Crystal	Symmetry	Case	Functional	Remark	Result	lab value
(010) CsGeBr2Cl surface	Cm	12.0 Å film	PBE+D3(BJ)	-	electron affinity 3.56 eV	-
H2MnO2	C2/m	neutral oxygen monovacancy, 30-atom cell	HSEsol	-	calculated widest gap near the Fermi level 3.562 eV; calculated gap between filled and empty levels 3.562 eV; net spin moment of the cell 0.000 μB; largest spin moment on one atom 4.589 μB	-
6H-ZnS	P63mc	neutral S vacancy (site 2 of 3), 36-atom cell	PBE0@PBE	-	calculated widest gap near the Fermi level 3.310 eV; calculated gap between filled and empty levels 3.310 eV	undoped ZnS (6H, P63mc): band gap 3.84 eV
ZrHf2SeS5	-	isolated sheet	PBEsol	doubtful: the cell and its end members may not have kept one structure	energy of mixing from Hf2ZrSe6 and Hf2ZrS6 as such sheets -0.404 meV/atom	-
(100) TiZrSr2O6 surface	I4/m	8.4 Å film	PBEsol	-	electron affinity 3.13 eV	-
vacancy-ordered double perovskite WRb2Cl6	-	neutral tungsten interstitial, 36-atom cell, from the pure elements	LDA	doubtful: it includes the strain energy of another functional's geometry	formation energy 3.10 eV	-
(100) Cu3KS2 surface	C2/m	19.8 Å film	r²SCAN	-	ionization potential 3.47 eV	-
WP2	Cmc21	(010) surface, 22.3 Å film	PBE	-	density of states within about 0.2 eV of the Fermi level 0.283 states/eV per atom	-
BiSbTe3	-	neutral tellurium monovacancy (next to 2 Bi and 1 Sb) in a sheet, 20-atom cell, from the pure elements	PET-MAD-S 1.6 (machine-learned potential)	-	formation energy 1.44 eV	-
pyrolusite (MnO2)	-	-	PBEsol	-	lattice constant a 4.371 Å; lattice constant c 2.829 Å	a = 4.4, c = 2.874 Å (pyrolusite)
(010) MoWNb2 surface	Cmm2	9.2 Å film	PBE	-	mean distance to the nearest neighbour 2.739 Å; distance between the film's outermost nuclei 6.908 Å; shortest distance between two atoms 2.699 Å	-
Ta2ZrCaO8	C2	neutral tantalum monovacancy (site 2 of 2), 24-atom cell, from the pure elements	MACE-MPA-0 (machine-learned potential)	-	formation energy 13.25 eV	-
AlRu3YSi	P-6m2	neutral aluminum-on-yttrium antisite, 36-atom cell	PBEsol	-	mean outward shift of the defect site's first shell of neighbours -0.040 Å; largest shift of a host atom 0.222 Å	-
Si2GeC	P-4m2	-	PET-OMAD-S (machine-learned potential)	-	volume 15.0 Å³ per atom	-
MoCrTaC3	P3m1	boron replacing carbon (next to 3 Cr and 3 Mo), under +1% of biaxial strain in the (0001) plane, 1 in 12	PBE	-	lattice constant a 3.124 Å; lattice constant c 7.271 Å; mean distance from the doped site to its 6 nearest neighbours 2.232 Å; change in volume per atom -0.123 %	-
Hf2Al4C5	R-3m	nitrogen replacing carbon (next to 6 Hf), 20% N	PBEsol	-	density of states within about 0.4 eV of the Fermi level 0.130 states/eV per atom	-